First-principles data

layered hexagonal (held flat) Al0.75Sc0.25N with Si on 6.25% of the cation sites and compensating vacancies on 2.08% of the cation sites, clamped to the wurtzite phase's (0001) plane at -2% biaxial strain, one quasi-random Al32Sc12Si3N48 cell by r2SCAN+rVV10 (remark: not checked against measurements) → energy difference from the wurtzite film, E − E_film(wurtzite) 418.3 meV per formula unit